Si5Ge2Sn3 [R3m], -1.5% biaxial strain in the (0001) plane by PET-OMAD-S (machine-learned potential) → strain energy per atom 3.711 meV per atom, ⟨σ∥⟩ (tension positive) -1.656 GPa
Al2GaP2As [P3m1], -1.5% biaxial strain in the (10-10) plane by PET-OMAD-S (machine-learned potential) → strain energy per atom 4.512 meV per atom, ⟨σ∥⟩ (tension positive) -2.288 GPa
tetragonal AgCuAl₂ [P4mm, tetragonal], +1.5% uniaxial deformation along [100] by EAM (force field) → strain energy per atom 0.944 meV per atom, stress along the uniaxial loading direction (positive for tension) 1.242 GPa
monoclinic AgAlTe₂ [Pm, monoclinic], +3% uniaxial deformation along [100] by DFT (PBEsol) → strain energy per atom 1.394 meV per atom, stress along the uniaxial loading direction (positive for tension) 0.480 GPa
SnO, sheet, +1% biaxial strain in its plane by SevenNet-0 (machine-learned potential) → strain energy per atom 1.582 meV per atom, avg. in-plane σ2D (tension > 0) 0.659 N/m
trigonal Sn₃GeSi₂ [P3m1, trigonal], +0.5% equibiaxial strain in (101̄0) by DFT (PBE) → strain energy per atom 0.331 meV per atom, ⟨σ∥⟩ (tension positive) 0.514 GPa
monoclinic Ni₅Ge₃ [C2/c, monoclinic], -2% uniaxial deformation along [001] by PET-OMAD-S (machine-learned potential) → strain energy per atom 2.461 meV per atom, stress along the uniaxial loading direction (positive for tension) -3.238 GPa
SiC7 [P-43m], +2% biaxial strain in the (001) plane, other dimensions held by non-SCC DFTB+LJ (tight binding) → strain energy per atom 13.75 meV per atom, ⟨σ∥⟩ (tension positive) 14.41 GPa
SnSi3O8 [P2/m], -1.6% biaxial strain in the (001) plane by rigid-ion Morse (force field) → strain energy per atom 6.959 meV per atom, ⟨σ∥⟩ (tension positive) -7.713 GPa
monoclinic TiPdNi₂Si₄ [Pm, monoclinic], -3% equibiaxial strain in (001) by PET-OMat-S (machine-learned potential) → strain energy per atom 12.74 meV per atom, ⟨σ∥⟩ (tension positive) -4.672 GPa
Ge7Si3 [R3m], +4.5% uniaxial strain along [0001] by GFN1-xTB (tight binding) → strain energy per atom 15.55 meV per atom, stress along the uniaxial loading direction (positive for tension) 4.526 GPa
Ba3HfTi2O9 [Pmm2], +0.8% biaxial strain in the (001) plane by DFT (PBE) → strain energy per atom 1.497 meV per atom, ⟨σ∥⟩ (tension positive) 2.354 GPa